Formula	System	Theory	Remark	Oxygen-17 quadrupolar coupling C_Q [MHz]
amorphous InGaZnO4 of low density (5.24 g/cm³)	O atom (bonded to 2 In and 1 Zn at 1.97 to 2.16 Å), defect-free, quenched sample 2	HSE06 on r2SCAN geometries	such values missed their lab check; a learned potential made the glass	-6.27